Calculated properties

PBE+D3(BJ) predicts that HfVPtSe6 in P3m1, trigonal ((11-20)-plane biaxial strain: +1%) has a strain along the (11-20) plane normal of -0.526 %. rVV10 predicts that ScPbSbBr2 in P-6m2, hexagonal (remark: without LO-TO splitting) has a highest phonon wavenumber at q = 0 (without LO–TO splitting) of 285 cm-1. GGA-PBEsol gives Cu3S2Se in P-6m2, hexagonal ((0001)-plane biaxial strain: -3%) an a of 3.687 Å, a cell parameter along the c axis of 16.86 Å, a D_calc of 5.585 g/cm³, an average nearest-neighbour interatomic distance of 2.206 Å, a minimum first-shell coordination distance d_min of Cu of 2.129 Å and a longest Cu–X distance (X = first-shell neighbor) of 2.316 Å. r2SCANh predicts that KNaTiF6 in F-43m, cubic has a theoretical bandgap of 6.40 eV. EAM (force field) gives FeCoPtNi in Pmmm, orthorhombic ((010)-plane biaxial strain: +0.8%) a strain energy of 0.507 meV per atom and a mean in-plane stress σ∥ (positive = tensile) of 0.840 GPa. PET-OMAD-S (machine-learned potential) predicts that In3SbS3 in R3c, rhombohedral has a bulk modulus B0 of 45 GPa. GGA-PBE predicts that BaPbNb2O6 in P4/mmm has a bulk modulus B0 of 173 GPa. GGA-PBEsol gives CeTi2Ge2Sb in P4mm, tetragonal (remark: doubtful: it includes the strain energy of another functional's geometry) an E_f of -0.44 eV/atom. SevenNet-l3i5 (machine-learned potential) predicts that Cd2HfZrO6 in P4/mmm (remark: without LO-TO splitting) has a highest phonon wavenumber at q = 0 (without LO–TO splitting) of 801 cm-1. HSE06@PBE gives BaPbHf2O6 in P4/mmm, tetragonal (at 5 GPa) a theoretical bandgap of 4.95 eV. As measured, unstrained IrMnSb (C1_b half-Heusler, F-43m) has a saturation moment per atom of 1.27 μB. TPSS predicts that half-Heusler IrMnSb in F-43m, cubic (uniaxial strain ε = -1.2% along [001]) has a total magnetic moment per atom of 1.02 μB per atom. GGA-PBEsol gives CrMoB8 in C2/m, monoclinic ((010)-plane biaxial strain: +2%) a longest Mo–X distance (X = first-shell neighbor) of 2.317 Å and a strain along the (010) plane normal of -0.845 %. rev-vdW-DF2 gives InGa3Se4 in Cm (-1.6% biaxial strain in the (100) plane) an electron effective mass m* of 0.10 m_0. PBE+D3(BJ) gives Al2SeS in P-6m2, hexagonal ((0001)-plane biaxial strain: +0.8%) a volume of 23.2 Å³ per atom. GGA-PBE gives Mg4SeTe3 in Cm, monoclinic ((001)-plane biaxial strain: -1.5%) a strain energy of 2.477 meV per atom and a mean in-plane stress σ∥ (positive = tensile) of -0.767 GPa. MACE-MPA-0 (machine-learned potential) predicts that Bi4P2Te5Se in P3m1, trigonal ((10-10)-plane biaxial strain: -1%) has a strain energy of 0.650 meV per atom and a mean in-plane stress σ∥ (positive = tensile) of -0.357 GPa.